formula & symmetry & case & functional & remark & result \\
\hline
a C dangling bond (backed by three Si) near the interface of SiO2 on the polar faces of 4H-SiC (model 3) & - & 0.8 Å into the 4H-SiC from interface 2, the C face, (000-1), of 4H-SiC against SiO2, total charge +1, reaction: C-H + H on an anion → bare C + H2 & hybrid DFT (HSE06) & one path at one site in one model; an end point may not be fully relaxed; this method missed its lab check & energy of the initial state relative to the neutral dangling bond alone, H2 in the gas and a hole at the valence edge of 4H-SiC -1.98 eV; energy of the transition state relative to the neutral dangling bond alone, H2 in the gas and a hole at the valence edge of 4H-SiC 0.53 eV; energy of the final state relative to the neutral dangling bond alone, H2 in the gas and a hole at the valence edge of 4H-SiC 0.32 eV \\
m-HfO$_2$(-111) (hydroxylated, terminal OH 2.3/nm², bridging OH 2.3/nm²) & - & ordered monolayer of the silanetriol C4H12O3Si (O-H* + R-Si(OH)3 → O-Si(OH)2R* + H2O, R = butyl) & r²SCAN+rVV10 on rev-vdW-DF2 geometries & not checked against measurements; the silanes aren't cross-linked; a small difference, which magnifies errors; at one density or more, protons moved, so the layer isn't quite the equation's product; at one density or more, includes a rearrangement of the surface & reaction energy per added molecule (on going from 2.29 to 4.58 per nm², negative if favourable) -1.0 eV \\
In adatom on freestanding monolayer 1T-ZrS$_2$ & - & - & r²SCAN+rVV10 & depends on the cell's size; not checked against measurements & binding energy of the free neutral atom to the sheet (positive if bound) 2.52 eV \\
NH$_2$/NH-terminated β-Si$_3$N$_4$(0001) (6.0 NH$_2$/nm², 6.0 NH/nm²) & - & etch step (*N)SiF3 + COF2(g) → *N(COF) + SiF4(g) (COF2 breaking the last Si-N back bond; once the site has reacted with 2 HF; the site also has a dative bond), supercell cross-section 1.50 nm² & rev-vdW-DF2//r²SCAN+rVV10 & r2SCAN+rVV10 missed its lab check on barriers; a higher saddle may lie on the way; a lower path may exist; other bonds change too; the by-product is still bonded; the reference surface relaxed to a lower form; the saddle covers only a later part of the step; the saddle covers only part of the step & reverse barrier (from the adsorbed products) 2.96 eV \\
wurtzite GaN & - & Fe$_{\mathrm{Ga}}$-Cd$_{\mathrm{Ga}}$ complex, charge -1, spin 5/2, about Cs symmetry, nucleus: Fe with 4 N at 1.90 to 1.99 Å, part of the defect and with the most spin & PBEsol on HSE06 geometries & - & net spin on the atom (in its Voronoi cell) 3.802 electrons \\
Ge(100)-(2×1), with one H on each dimer atom & - & etch step H(g) → H (on the site's neighbour Ge), with the surface's Ge-Ge parted (the first reaction of H• near the Ge-Ge back bond of (*Ge)2GeH2; once the site has reacted with 1 H2), 1.28 nm² cell & HSE06-D3(BJ)//r²SCAN+rVV10 & its k-points omit Γ, so the gap may be too wide & calculated gap of the thin slab with its surface states (before the step) 1.85 eV; highest occupied level of the slab (before the step, relative to vacuum) -5.12 eV; lowest unoccupied level of the slab (before the step, relative to vacuum) -3.27 eV; calculated gap of the thin slab with its surface states (with the products adsorbed) 0.90 eV \\
Ru & P6$_3$/mmc, #194 & B_i-H_i defect pair, supercell of 96 sites, d(B–H) = 4.26 Å, no host neighbors in common, CN(B–Ru) = 6, CN(H–Ru) = 6 & PBEsol on rescaled r²SCAN geometries & not checked against measurements & binding energy (positive if they attract) 0.020 eV \\
Al$_2$Se$_3$ monolayer in the α-In$_2$Se$_3$ structural family & - & in a form with sixfold metals and the middle anion centred (AbCaB), on its own relaxed lattice & DFT (PBEsol) & not checked against measurements & energy relative to the polar form 59.76 meV per 5-atom cell \\
(0001) surface of LaF$_3$ & - & ligand transfer F* + Al(CH3)2(OCH3) → OCH3* + AlF(CH3)2, which hands OCH3 to a top La atom (originally bonded to 9 F), 1.33 nm^2 surface supercell & rev-vdW-DF2//r²SCAN+rVV10 & r2SCAN+rVV10 missed its lab check on barriers; a higher saddle may lie on the way; a lower path may exist; other bonds change too & activation barrier (from the adsorbed state) 1.16 eV; transition-state energy (relative to the separated reactants) -0.80 eV; reverse barrier (from the adsorbed products) 0.96 eV; overall barrier (largest rise from any state to a later one, desorption included) 1.89 eV \\
In-Ga-Zn oxide (amorphous, 4:1:1 metal atomic ratio) & - & O atom (neighbours Zn at 1.83 Å (which has 3 O), In at 2.19 Å (6 O), In at 2.25 Å (5 O); 2.84 Å from the defect) at an O vacancy (charge +1; the missing O was bonded to 2 In, 1 Ga and 1 Zn; nearest metals Zn at 1.9 Å, Ga at 2.0 Å, In at 2.5 Å, In at 2.7 Å and Ga at 3.2 Å) & DFT (r2SCAN) & a learned potential made the glass; the structure isn't a minimum in HSE06; this form is never the stable one in HSE06 & net s spin on the atom (in its PAW sphere) 0.003 electrons; net p spin on the atom (in its PAW sphere) 0.061 electrons \\
low-density amorphous InGaZnO$_4$ (5.24 g/cm³) & - & O atom (of a hydroxyl; neighbours Zn at 1.91 Å (which has 3 O), Zn at 1.95 Å (4 O); H at 0.968 Å; 0.97 Å from the defect) at interstitial H (charge +1; as a hydroxyl; nearest metals Zn at 2.5 Å, Zn at 2.6 Å, Ga at 3.3 Å, Zn at 3.4 Å and In at 3.4 Å) & r²SCAN ΔSCF & a learned potential made the glass; includes a lasting rearrangement of the glass; without the cell's charged background, about 0.2 eV higher per unit of positive charge & core-level O 1s binding-energy shift (relative to its element's mean in the defect-free film) 1.03 eV \\
a-Al$_2$O$_3$ with F coverage of 7.2 nm⁻² & - & Cl atom (bonded to Ta; Cl-Ta 2.26 Å; one of 2 alike) of intact adsorbed TaCl5, adsorbed at an areal density of 0.90/nm² & PBEsol ΔSCF on r²SCAN+rVV10 geometries & not checked against measurements; one small patch, and a learned potential made the glass; the surface is metastable, as it has a lower form; a bond of the surface opens & core-level Cl 2p3/2 binding-energy shift (relative to Cl bonded to Ta in gaseous TaCl5, a mean over 5 such atoms) -0.40 eV \\
bare monoclinic WO3(001) & - & ligand transfer O* + SO2Cl2 → O-SO2Cl* + Cl*, which hands Cl to a top W atom (originally bonded to 5 O), 1.08 nm² cell & rev-vdW-DF2//r²SCAN+rVV10 & not checked against measurements & activation barrier (from the adsorbed state) 1.72 eV; transition-state energy (relative to the separated reactants) 1.11 eV; reverse barrier 1.89 eV; overall barrier (largest rise from any state to a later one) 1.72 eV \\
COH on the Al-terminated (110) surface of D0₂₃ ZrAl$_3$ & - & - & rev-vdW-DF2 & - & shortest bond from adsorbate C to surface Al 2.04 Å; shortest bond from adsorbate C to surface Zr 2.19 Å; shortest bond from adsorbate O to surface Al 2.00 Å; C-O bond length within the adsorbate 1.50 Å; O-H bond length within the adsorbate 0.99 Å \\
the aqueous oxidation of the Ga-As bond of Ga(OH)2(H2O)-AsH2 (a cluster model of GaAs) by H2O2 & - & 6 further explicit waters, etchant at 1 mol/L, multistep oxidation & LC-ωPBE-D3(BJ)/SMD//B3LYP-D4 & this method missed its lab check; the metal has fewer neighbors than in many solids, so may react far more easily than its film; the metal may hold too few waters; ωB97M-V's barriers on metals are below measured ones & Gibbs energy barrier at 25 °C (largest rise from the reactants or any minimum reached first) 141.4 kJ/mol; log10 of the Eyring rate per bond in s⁻¹ (25 °C, 1 mol/L of etchant) -12.0 \\
CHf & Fm-3m, #225 & Sb$_{\mathrm{C}}$, rich limits from the elemental reference phases or the onset of spontaneous vacancy formation, neglecting secondary compound phases & DFT (r2SCAN) & not checked against measurements & solution energy (Hf-rich, Sb from bulk Sb) 4.83 eV; solution energy (C-rich, Sb from bulk Sb) 6.28 eV \\
dissociation of adsorbed SiHF$_3$ into adsorbed SiF$_3$ and H on Rh(100) & - & - & harmonic transition-state theory on optB88-vdW//rev-vdW-DF2 & the same calculation in rev-vdW-DF2 missed its lab check on barriers; it probably has a faster way to split; no saddle was found on the path & log10 of the forward rate constant in s⁻¹ (200 °C) 12.3; log10 of the forward rate constant in s⁻¹ (300 °C) 12.5; log10 of the forward rate constant in s⁻¹ (400 °C) 12.7; log10 of the backward rate constant in s⁻¹ (300 °C, per site at unit coverages) 1.4; log10 of the reaction probability per collision from the gas (300 °C) -0.5 \\
bare Ta(110) & - & ordered monolayer of the alkyne C20H38 (R-C≡CH → RCC* + ½ H2, R = octadecyl), 3.72 molecules per nm², 2 per cell & rev-vdW-DF2 & this kind of calculation missed its lab check; such changes were mostly too negative & change in work function on coating -1.00 eV \\
Si-I & - & In$_{\mathrm{Si}}$-Ga$_{\mathrm{Si}}$ complex, μ$_{tot}$(q = 0) = 0 μB, μ$_{tot}$(q = -1) = 1 μB & DD-r²SCAN & such values missed their lab check & vertical emission energy if radiative (electron capture at charge 0) 0.34 eV; vertical photoionization energy (electron release from charge -1) 0.74 eV; vertical emission energy if radiative (hole capture at charge -1) 0.41 eV; vertical photoionization energy (hole release from charge 0) 0.81 eV \\
In-Zn-O in the amorphous phase (In:Zn at. ratio 2:1) & - & O atom (bonded to 3 In and 1 Zn; 2.86 Å from the defect) at an O vacancy holding one H (charge -1; as H on metal; the missing O was bonded to 3 In and 1 Zn; nearest metals In at 1.9 Å, In at 2.1 Å, In at 2.6 Å, Zn at 2.7 Å and In at 2.9 Å) & DFT (r2SCAN) & not checked against measurements; a learned potential made the glass; it may ionize in a larger cell; metals trap two of the electrons, and in HSE06 such forms are almost never as stable as charge +1; without the cell's charged background, about 0.2 eV higher per unit of positive charge; with the core hole its sign may differ & initial-state O 1s binding-energy shift (relative to its element's mean in the defect-free film) -0.01 eV; initial-state O 1s binding-energy shift (relative to the same atom without the defect) -0.33 eV \\
Al/1T-HfSe$_2$ monolayer (single adatom) & - & - & rev-vdW-DF2 & the same calculation in r2SCAN+rVV10 missed its lab check on metal adatoms & adsorption energy from the free atom (negative if bound) -2.431 eV \\
O diffusion along the coherent interface of Cu(111) with two sheets of h-BN & - & lattices matched 1:1 by surface cells, in-plane rotation 0°, BN lattice strained to fit by 0.7% and 0.7% & RPBE+D4 & the same calculation in r2SCAN missed its lab check; an idealized interface & energy of the substitutional O above the most stable state of O there 1.29 eV; energy of the interstitial O above the most stable state of O there 0.00 eV \\
Ag & Fm-3m & Cl trapped at a vacancy & DFT (r2SCAN) & not checked against measurements & log10 of the vacancies per host atom needed to trap half of the Cl (100 °C) -39.7; log10 of the vacancies per host atom needed to trap half of the Cl (400 °C) -22.4; log10 of the vacancies per host atom needed to trap half of the Cl (800 °C) -14.4 \\
alpha-quartz O$_2$Si & - & Cu$_{\mathrm{i}}$-Ga$_{\mathrm{Si}}$ complex, charge -1, spin 1/2, about C1 symmetry, nucleus: Ga with 4 O at 1.77 to 1.85 Å, part of the defect, 2.82 Å from the atom with the most spin & PBEsol on HSE06 geometries & this charge is never the stable one & quadrupole coupling eQVzz/h of ⁶⁹Ga 25.5 MHz; net spin on the atom (in its Voronoi cell) 0.003 electrons \\
nitrogen incorporated in place of oxygen in an amorphous Ga-Zn-O network (Ga-to-Zn ratio of 5 to 1) & - & Ga–O bond distances of 1.84, 1.86 and 2.01 Å at this oxygen site before the defect is introduced & DD-PBE0 & a learned potential made the glass; not checked against measurements, and a related check on crystals missed; a single hole may be bound too weakly; one site in one model; may include the glass's own relaxation; includes a lasting rearrangement of the glass & transition level below conduction band (+1/0) 2.59 eV; transition level above valence band (+1/0) 2.29 eV \\
AlGa$_3$P$_4$ & P-43m, #215 & O$_{\mathrm{i}}$, chemically ordered alloy, growth conditions giving the lowest formation energy, Δμ(O) = -4.52 eV with respect to elemental O & r²SCAN with HSE06 band edges & a lower state may be missing; not checked against measurements & formation energy with Fermi level at valence band top (charge 0) 2.70 eV; formation energy with Fermi level at valence band top (charge -2) 6.88 eV; formation energy with Fermi level in mid gap 2.70 eV \\
a free-standing (111) film of 6 cation layers cut from cubic (fluorite, Fm-3m) CeO2 & - & 1×2 cell, bare, doped with 2 La for Ce and 1 O vacancy per 102 Å² cell, dopants in the middle layers & LDA on r²SCAN+rVV10 geometries & not checked against measurements & solution energy (taking up hexagonal La2O3 and giving off fluorite CeO2) 0.232 eV per La; magnitude of the change on doping in the vacuum-level step 0.11 eV \\
(Y, V)-codoped t-Hf$_{0.5}$Zr$_{0.5}$O$_2$ (P42/nmc) with dopants on 9.38% and 9.38% of cation sites, respectively & - & zero pressure, one Hf$_{13}$Zr$_{13}$Y$_3$V$_3$O$_{64}$ SQS & DFT-LDA & the same calculation in r2SCAN+rVV10 missed its lab check; the polar phase is strongly distorted & energy relative to the polar Pca21 phase -34.6 meV per formula unit \\
second intermediate formed when HF with H$_3$O⁺ cleaves the Si–N bond of the silicon nitride cluster model Si(OH)$_3$–NHSi(NH$_2$)$_3$ in water & - & 3 further explicit waters, etchant at 1 mol/L, its parts already together, associative path; at this point: adduct & B3LYP-D4/C-PCM & - & Si-N distance (bond to the leaving group) 2.009 Å; Si-F distance (new bond) 1.714 Å; angle between the new bond and the bond to the leaving group 179 degrees \\
Mo$_3$Si & Pm-3n, #223 & diffusion of interstitial phosphorus & RPBE + harmonic transition-state theory on rescaled r²SCAN geometries and vibrations & not checked against measurements; most of the impurity would be trapped at vacancies, so a measured diffusivity would be lower & log10 of the diffusivity in m²/s (100 °C) -8.6; log10 of the diffusivity in m²/s (400 °C) -8.1; log10 of the diffusivity in m²/s (800 °C) -7.8; activation energy of diffusion (Arrhenius slope at 400 °C) 0.09 eV; log10 of the diffusion prefactor D0 in m²/s (400 °C) -7.4 \\
hexagonal La$_2$O$_3$ & - & H$_{\mathrm{i}}$-Al$_{\mathrm{La}}$ complex, charge +1, atom: O with 1 H at 0.98 Å and 5 La at 2.60 to 2.82 Å, 1.0 Å from the defect & DFT (r2SCAN) & - & Bader charge of O (ground state) -1.41 e; change in the Bader charge of O (from the perfect crystal) 0.03 e \\
Rh in place of one Ir atom 2.3 Å below the Al/Ir-terminated IrAl(110) surface & - & - & rev-vdW-DF2 & this method missed its lab check on pure metals & substitution energy (Rh taken from solid Rh, Ir returned to solid Ir) -0.31 eV; segregation energy (from the like site 4.4 Å deep, negative if this site is favored) -0.06 eV \\